{"formula": "TlSmS2", "sg": "R-3m", "xc": "r2SCAN+rVV10 and r2SCAN", "average ħω_LO [meV]": 29}
{"formula": "bismuth tungsten oxide Bi6WO12", "sg": "R-3", "xc": "DFT (r2SCAN)", "average ħω_LO [meV]": 57}
{"formula": "Na-Sr-Sn compound Na10SrSn12", "sg": "I-43m", "xc": "DFT (r2SCAN)", "average ħω_LO [meV]": 18}
{"formula": "Ba2SeS", "sg": "R-3m", "xc": "r2SCAN+rVV10 and r2SCAN", "average ħω_LO [meV]": 27}